Computed values

fluorite-type YbF2
functional: r²SCAN+rVV10
density: 8.35 g/cm³
cohesive energy: 5.41 eV/atom
states at Fermi level: 0.473 per eV per atom
lab value: density = 7.985 g/cm³ (293 K)